Relaxed structures from a DFT study of HCOOH adsorbed on bare TiN(111), ending in Ti

They can include metastable forms and reference structures, such as a clean host or a free molecule. Learned potentials proposed many of the starting structures, and made any amorphous part.

A slab (CH2N36O14Ti48, net moment 4.3 μB), relaxed in r2SCAN+rVV10 with the first 48 atoms held:
101
Lattice="10.3475 0 0 -5.1737 8.9612 0 0 0 25" pbc="T T F"
O 1.725 0 5
O 6.898 0 5
O -0.862 1.494 5
O 4.311 1.494 5
O 1.725 2.987 5
O 6.898 2.987 5
O -0.862 4.481 5
O 4.311 4.481 5
O -3.449 5.974 5
O 1.725 5.974 5
O -0.862 7.468 5
O 4.311 7.468 5
Ti 3.449 0 5.95
Ti 8.623 0 5.95
Ti 0.862 1.494 5.95
Ti 6.036 1.494 5.95
Ti -1.725 2.987 5.95
Ti 3.449 2.987 5.95
Ti 0.862 4.481 5.95
Ti 6.036 4.481 5.95
Ti -1.725 5.974 5.95
Ti 3.449 5.974 5.95
Ti -4.311 7.468 5.95
Ti 0.862 7.468 5.95
N 0 0 7.17
N 5.174 0 7.17
N 2.587 1.494 7.17
N 7.761 1.494 7.17
N 0 2.987 7.17
N 5.174 2.987 7.17
N -2.587 4.481 7.17
N 2.587 4.481 7.17
N 0 5.974 7.17
N 5.174 5.974 7.17
N -2.587 7.468 7.17
N 2.587 7.468 7.17
Ti 1.725 0 8.389
Ti 6.898 0 8.389
Ti -0.862 1.494 8.389
Ti 4.311 1.494 8.389
Ti 1.725 2.987 8.389
Ti 6.898 2.987 8.389
Ti -0.862 4.481 8.389
Ti 4.311 4.481 8.389
Ti -3.449 5.974 8.389
Ti 1.725 5.974 8.389
Ti -0.862 7.468 8.389
Ti 4.311 7.468 8.389
N 8.623 0.001 9.63
N 0.86 1.496 9.625
N 6.03 1.493 9.626
N -1.728 2.991 9.629
N 3.452 2.991 9.622
N 0.864 4.48 9.629
N 6.039 4.487 9.627
N -1.716 5.976 9.635
N 3.453 5.983 9.626
N -4.304 7.479 9.629
N 0.862 7.464 9.634
N -1.719 8.958 9.627
Ti 2.59 1.484 10.838
Ti 10.337 0.005 10.865
Ti 7.747 1.485 10.857
Ti -0.01 2.991 10.857
Ti 5.175 3.002 10.859
Ti 2.592 4.491 10.856
Ti 7.755 4.48 10.866
Ti 0.013 5.949 10.883
Ti 5.188 5.989 10.861
Ti -2.571 7.466 10.879
Ti 2.589 7.48 10.873
Ti -0.01 8.94 10.875
N 1.741 2.991 12.009
N 1.724 0.007 12.082
N 6.876 0.003 12.085
N 4.317 1.506 12.063
N 9.472 1.491 12.091
N 6.894 2.995 12.081
N -0.843 4.485 12.105
N 4.328 4.498 12.063
N -3.432 5.971 12.088
N 1.717 5.96 12.101
N -0.854 7.464 12.106
N 4.309 7.474 12.1
Ti 8.624 0.028 13.223
Ti 0.904 1.504 13.25
Ti 6.051 1.505 13.189
Ti -1.732 3.005 13.178
Ti 3.433 2.992 13.23
Ti 6.023 4.503 13.202
Ti -1.712 5.997 13.204
Ti 3.447 5.954 13.175
Ti -4.316 7.488 13.212
Ti 0.866 7.466 13.207
Ti 3.412 0.127 13.26
Ti 0.934 4.367 13.291
O 5.12 8.925 14.473
O 1.846 2.796 14.595
C 2.595 1.584 14.65
H 5.144 8.912 15.434
H 2.753 1.274 15.691

A slab (CH2N36O14Ti48, net moment 1.8 μB), relaxed in rev-vdW-DF2 with the first 48 atoms held:
101
Lattice="10.362 0 0 -5.181 8.9737 0 0 0 25.035" pbc="T T F"
O 1.727 0 5.007
O 6.908 0 5.007
O -0.863 1.496 5.007
O 4.317 1.496 5.007
O 1.727 2.991 5.007
O 6.908 2.991 5.007
O -0.863 4.487 5.007
O 4.317 4.487 5.007
O -3.454 5.982 5.007
O 1.727 5.982 5.007
O -0.863 7.479 5.007
O 4.317 7.479 5.007
Ti 3.454 0 5.958
Ti 8.635 0 5.958
Ti 0.863 1.496 5.958
Ti 6.045 1.496 5.958
Ti -1.727 2.991 5.958
Ti 3.454 2.991 5.958
Ti 0.863 4.487 5.958
Ti 6.045 4.487 5.958
Ti -1.727 5.982 5.958
Ti 3.454 5.982 5.958
Ti -4.317 7.479 5.958
Ti 0.863 7.479 5.958
N 0 0 7.18
N 5.181 0 7.18
N 2.591 1.496 7.18
N 7.772 1.496 7.18
N 0 2.991 7.18
N 5.181 2.991 7.18
N -2.591 4.487 7.18
N 2.591 4.487 7.18
N 0 5.982 7.18
N 5.181 5.982 7.18
N -2.591 7.479 7.18
N 2.591 7.479 7.18
Ti 1.727 0 8.401
Ti 6.908 0 8.401
Ti -0.863 1.496 8.401
Ti 4.317 1.496 8.401
Ti 1.727 2.991 8.401
Ti 6.908 2.991 8.401
Ti -0.863 4.487 8.401
Ti 4.317 4.487 8.401
Ti -3.454 5.982 8.401
Ti 1.727 5.982 8.401
Ti -0.863 7.479 8.401
Ti 4.317 7.479 8.401
N 3.457 0 9.639
N 0.86 1.499 9.637
N 6.046 1.496 9.636
N -1.725 2.993 9.641
N 3.456 2.998 9.634
N 0.86 4.493 9.64
N 6.05 4.493 9.641
N -1.726 5.984 9.645
N 3.453 5.987 9.641
N -4.315 7.479 9.644
N 0.866 7.475 9.641
N 3.458 8.972 9.639
Ti 2.588 1.503 10.863
Ti 7.773 1.493 10.872
Ti -0.003 2.991 10.88
Ti 5.188 2.989 10.869
Ti -2.585 4.486 10.886
Ti 2.58 4.496 10.878
Ti -0.011 5.985 10.892
Ti 5.174 5.985 10.879
Ti -2.589 7.474 10.881
Ti 2.589 7.467 10.889
Ti -5.173 8.973 10.882
Ti 0.005 8.97 10.875
N 1.744 0.022 12.089
N -0.86 1.502 12.106
N 4.323 1.501 12.088
N 1.722 2.998 12.107
N 6.922 2.981 12.106
N -0.864 4.49 12.122
N 4.299 4.489 12.086
N 1.733 5.986 12.127
N 6.903 5.982 12.129
N -0.863 7.482 12.115
N 4.313 7.479 12.118
N 1.73 8.972 12.109
Ti 3.466 0.035 13.173
Ti 8.637 0.024 13.199
Ti 0.871 1.489 13.209
Ti 6.045 1.506 13.206
Ti -1.723 2.987 13.208
Ti 3.448 2.981 13.189
Ti 0.874 4.503 13.21
Ti 6.019 4.477 13.233
Ti -4.318 7.507 13.243
Ti 0.873 7.481 13.214
Ti -1.723 6.004 13.262
Ti 3.517 5.96 13.275
O 5.15 6.035 14.556
O -3.015 6.609 14.933
C 6.353 5.504 15.083
H -2.931 7.222 15.697
H 6.272 5.226 16.141

A slab (CH2N36O14Ti48, net moment 2 μB), relaxed in vdW-DF2 with the first 48 atoms held:
101
Lattice="10.6041 0 0 -5.3021 9.1834 0 0 0 25.62" pbc="T T F"
O 1.768 0 5.124
O 7.069 0 5.124
O -0.883 1.531 5.124
O 4.418 1.531 5.124
O 1.768 3.061 5.124
O 7.069 3.061 5.124
O -0.883 4.592 5.124
O 4.418 4.592 5.124
O -3.535 6.122 5.124
O 1.768 6.122 5.124
O -0.883 7.653 5.124
O 4.418 7.653 5.124
Ti 3.534 0 6.098
Ti 8.837 0 6.098
Ti 0.883 1.531 6.098
Ti 6.186 1.531 6.098
Ti -1.768 3.061 6.098
Ti 3.534 3.061 6.098
Ti 0.883 4.592 6.098
Ti 6.186 4.592 6.098
Ti -1.768 6.122 6.098
Ti 3.534 6.122 6.098
Ti -4.418 7.653 6.098
Ti 0.883 7.653 6.098
N 0 0 7.348
N 5.302 0 7.348
N 2.651 1.531 7.348
N 7.953 1.531 7.348
N 0 3.061 7.348
N 5.302 3.061 7.348
N -2.651 4.592 7.348
N 2.651 4.592 7.348
N 0 6.122 7.348
N 5.302 6.122 7.348
N -2.651 7.653 7.348
N 2.651 7.653 7.348
Ti 1.768 0 8.597
Ti 7.069 0 8.597
Ti -0.883 1.531 8.597
Ti 4.418 1.531 8.597
Ti 1.768 3.061 8.597
Ti 7.069 3.061 8.597
Ti -0.883 4.592 8.597
Ti 4.418 4.592 8.597
Ti -3.535 6.122 8.597
Ti 1.768 6.122 8.597
Ti -0.883 7.653 8.597
Ti 4.418 7.653 8.597
N 0.881 1.534 9.857
N 6.186 1.531 9.857
N -1.766 3.064 9.863
N 3.536 3.067 9.856
N 0.882 4.598 9.862
N 6.19 4.598 9.866
N -1.769 6.124 9.869
N 3.536 6.127 9.866
N 0.886 7.649 9.862
N -4.416 7.652 9.869
N -1.765 9.181 9.86
N 3.539 9.182 9.86
Ti 2.646 1.535 11.111
Ti 7.952 1.529 11.12
Ti -0.002 3.061 11.129
Ti 5.307 3.054 11.116
Ti -2.649 4.59 11.141
Ti 2.642 4.602 11.128
Ti -0.014 6.125 11.142
Ti 5.293 6.126 11.143
Ti -2.65 7.645 11.136
Ti 2.65 7.641 11.138
Ti -5.291 9.182 11.131
Ti 0.005 9.178 11.123
N 1.787 0.021 12.368
N -0.879 1.538 12.382
N 4.424 1.534 12.368
N 7.083 3.05 12.385
N 1.762 3.068 12.386
N -0.884 4.593 12.399
N 4.404 4.596 12.375
N 1.768 6.126 12.401
N 7.06 6.117 12.421
N -0.885 7.655 12.397
N 4.414 7.653 12.407
N 1.77 9.18 12.389
Ti 3.551 0.044 13.479
Ti 8.839 0.027 13.5
Ti 0.893 1.519 13.517
Ti 6.19 1.543 13.514
Ti -1.758 3.051 13.512
Ti 3.527 3.051 13.494
Ti 0.895 4.609 13.515
Ti 0.893 7.654 13.52
Ti 6.158 4.553 13.562
Ti -1.75 6.14 13.574
Ti 3.567 6.098 13.601
Ti -4.418 7.704 13.569
O 5.225 6.227 14.881
O -3.11 6.723 15.256
C 6.383 5.606 15.444
H -2.937 7.26 16.054
H 6.291 5.445 16.516

A slab (CH2N36O14Ti48), relaxed in rev-vdW-DF2 with the first 48 atoms held:
101
Lattice="10.362 0 0 -5.181 8.9737 0 0 0 25.035" pbc="T T F"
O 1.727 0 5.007
O 6.908 0 5.007
O -0.863 1.496 5.007
O 4.317 1.496 5.007
O 1.727 2.991 5.007
O 6.908 2.991 5.007
O -0.863 4.487 5.007
O 4.317 4.487 5.007
O -3.454 5.982 5.007
O 1.727 5.982 5.007
O -0.863 7.479 5.007
O 4.317 7.479 5.007
Ti 3.454 0 5.958
Ti 8.635 0 5.958
Ti 0.863 1.496 5.958
Ti 6.045 1.496 5.958
Ti -1.727 2.991 5.958
Ti 3.454 2.991 5.958
Ti 0.863 4.487 5.958
Ti 6.045 4.487 5.958
Ti -1.727 5.982 5.958
Ti 3.454 5.982 5.958
Ti -4.317 7.479 5.958
Ti 0.863 7.479 5.958
N 0 0 7.18
N 5.181 0 7.18
N 2.591 1.496 7.18
N 7.772 1.496 7.18
N 0 2.991 7.18
N 5.181 2.991 7.18
N -2.591 4.487 7.18
N 2.591 4.487 7.18
N 0 5.982 7.18
N 5.181 5.982 7.18
N -2.591 7.479 7.18
N 2.591 7.479 7.18
Ti 1.727 0 8.401
Ti 6.908 0 8.401
Ti -0.863 1.496 8.401
Ti 4.317 1.496 8.401
Ti 1.727 2.991 8.401
Ti 6.908 2.991 8.401
Ti -0.863 4.487 8.401
Ti 4.317 4.487 8.401
Ti -3.454 5.982 8.401
Ti 1.727 5.982 8.401
Ti -0.863 7.479 8.401
Ti 4.317 7.479 8.401
N 8.634 0.001 9.643
N 0.859 1.497 9.639
N 6.038 1.494 9.639
N 3.457 2.996 9.636
N 8.631 2.992 9.64
N 0.865 4.487 9.643
N 6.048 4.493 9.638
N -1.718 5.985 9.647
N 3.459 5.993 9.636
N -4.311 7.489 9.642
N 0.861 7.473 9.647
N -1.722 8.971 9.639
Ti 2.593 1.486 10.849
Ti 10.349 0.007 10.88
Ti 7.755 1.489 10.869
Ti -0.013 2.998 10.87
Ti 5.184 3.007 10.874
Ti 2.597 4.503 10.869
Ti 7.77 4.484 10.876
Ti 0.012 5.959 10.9
Ti 5.197 5.998 10.873
Ti -2.574 7.48 10.893
Ti 2.589 7.486 10.883
Ti -0.014 8.952 10.889
N 1.742 2.993 12.026
N 1.73 0.005 12.097
N 6.885 0 12.113
N 4.323 1.508 12.082
N 9.482 1.501 12.119
N 6.902 3 12.107
N -0.845 4.486 12.138
N 4.333 4.506 12.092
N -3.438 5.982 12.116
N 1.722 5.963 12.132
N -0.859 7.479 12.144
N 4.314 7.48 12.117
Ti 8.65 0.015 13.238
Ti 6.057 1.508 13.2
Ti 3.432 2.992 13.233
Ti 8.619 3.007 13.181
Ti 6.034 4.506 13.208
Ti -1.721 5.999 13.207
Ti 3.454 5.966 13.18
Ti -4.327 7.51 13.229
Ti 0.872 7.474 13.211
Ti 3.413 0.133 13.272
Ti 0.908 1.488 13.258
Ti 0.935 4.365 13.297
O 5.104 8.939 14.516
O 1.832 2.816 14.616
C 2.591 1.603 14.676
H 5.125 8.921 15.487
H 2.752 1.295 15.725

A slab (CH2N36O14Ti48), relaxed in vdW-DF2 with the first 48 atoms held:
101
Lattice="10.6041 0 0 -5.3021 9.1834 0 0 0 25.62" pbc="T T F"
O 1.768 0 5.124
O 7.069 0 5.124
O -0.883 1.531 5.124
O 4.418 1.531 5.124
O 1.768 3.061 5.124
O 7.069 3.061 5.124
O -0.883 4.592 5.124
O 4.418 4.592 5.124
O -3.535 6.122 5.124
O 1.768 6.122 5.124
O -0.883 7.653 5.124
O 4.418 7.653 5.124
Ti 3.534 0 6.098
Ti 8.837 0 6.098
Ti 0.883 1.531 6.098
Ti 6.186 1.531 6.098
Ti -1.768 3.061 6.098
Ti 3.534 3.061 6.098
Ti 0.883 4.592 6.098
Ti 6.186 4.592 6.098
Ti -1.768 6.122 6.098
Ti 3.534 6.122 6.098
Ti -4.418 7.653 6.098
Ti 0.883 7.653 6.098
N 0 0 7.348
N 5.302 0 7.348
N 2.651 1.531 7.348
N 7.953 1.531 7.348
N 0 3.061 7.348
N 5.302 3.061 7.348
N -2.651 4.592 7.348
N 2.651 4.592 7.348
N 0 6.122 7.348
N 5.302 6.122 7.348
N -2.651 7.653 7.348
N 2.651 7.653 7.348
Ti 1.768 0 8.597
Ti 7.069 0 8.597
Ti -0.883 1.531 8.597
Ti 4.418 1.531 8.597
Ti 1.768 3.061 8.597
Ti 7.069 3.061 8.597
Ti -0.883 4.592 8.597
Ti 4.418 4.592 8.597
Ti -3.535 6.122 8.597
Ti 1.768 6.122 8.597
Ti -0.883 7.653 8.597
Ti 4.418 7.653 8.597
N 8.838 0.001 9.865
N 0.88 1.531 9.862
N 6.179 1.529 9.86
N 3.537 3.064 9.857
N 8.834 3.062 9.862
N 0.885 4.591 9.865
N 6.188 4.596 9.859
N -1.76 6.126 9.869
N 3.539 6.13 9.857
N 0.881 7.648 9.869
N -4.412 7.665 9.865
N -1.764 9.182 9.864
Ti 10.591 0.009 11.141
Ti 2.652 1.523 11.106
Ti 7.936 1.521 11.114
Ti -0.013 3.069 11.119
Ti 5.302 3.076 11.125
Ti 2.654 4.603 11.122
Ti 7.945 4.59 11.123
Ti 5.319 6.14 11.12
Ti -2.633 7.657 11.147
Ti 2.653 7.665 11.127
Ti -0.016 9.157 11.145
Ti 0.015 6.091 11.152
N 1.785 3.063 12.302
N 1.765 0.002 12.388
N 4.425 1.542 12.365
N 9.704 1.529 12.406
N 7.065 3.07 12.388
N -0.867 4.592 12.418
N 4.436 4.611 12.366
N -3.517 6.119 12.395
N 1.759 6.105 12.41
N -0.879 7.65 12.426
N 4.414 7.655 12.402
N 1.74 9.182 12.389
Ti 6.207 1.546 13.504
Ti -1.776 3.076 13.478
Ti 6.169 4.611 13.515
Ti -1.76 6.141 13.511
Ti 3.53 6.1 13.477
Ti 0.891 7.647 13.515
Ti 6.178 7.661 13.541
Ti 8.826 0.012 13.552
Ti 3.489 0.145 13.594
Ti 0.93 1.535 13.581
Ti 3.529 3.068 13.562
Ti 0.966 4.453 13.624
O 5.22 9.135 14.832
O 1.883 2.884 14.946
C 2.659 1.641 15.016
H 5.241 9.125 15.8
H 2.8 1.364 16.066
